LDA predicts that wurtzite AlN with Ca on 16.7% of the cation sites and Hf on 16.7% of the cation sites ((0001) film at +2% biaxial strain, one quasi-random Al32Ca8Hf8N48 cell, uniform polarization reversal through the layered hexagonal structure) (remark: not checked against measurements) has an energy barrier for polarization reversal of 157.0 meV per formula unit, an end-point energy difference of the switching path (final minus initial) at fixed dopant arrangement of -17.7 meV per formula unit and a half of the polarisation reversal 2P_s along the c-axis of 99.4 μC/cm².
LDA predicts that polar orthorhombic ZrO2 (space group Pca2_1) with 3.12% of the cations replaced by Sr and 3.12% by Mo (zero external stress, one special quasi-random Zr30SrMoO64 cell, domain-wall-free switching with interchange of the spacer and polar layers) (remark: not checked against measurements) has an energy barrier for polarization reversal of 27.8 meV per formula unit, an end-point energy difference of the switching path (final minus initial) at fixed dopant arrangement of 0.3 meV per formula unit and a half of the polarisation reversal 2P_s along the c-axis of 55.6 μC/cm².